At the r2SCAN level, the (0001) face of SnSc2CsTe2 [P-3m1] shows a WF of 1.18 eV.
According to r2SCAN, the (211) surface of Ca3LaO4 [Pm-3m] has a WF of 2.86 eV.
According to r2SCAN+rVV10, the (100) surface of Pd8Cu7In3 [Cmmm] has a WF of 4.59 eV.
At the r2SCAN+rVV10 level, the (0001) surface of SrSn2Bi [R-3m] shows a WF of 3.90 eV.
According to r2SCAN, the (10-14) face of L11 CuNi [R-3m] has a WF of 4.70 eV.
At the r2SCAN+rVV10 level, the (107) face of Bi4Pb3Pd3 [I4/m] shows a WF of 4.18 eV.
At the r2SCAN level, the (101) face of PtMg [P4/mmm] shows a WF of 4.41 eV.
According to r2SCAN, the (001) face of NiMgLi8 [P4/nmm] has a WF of 2.84 eV.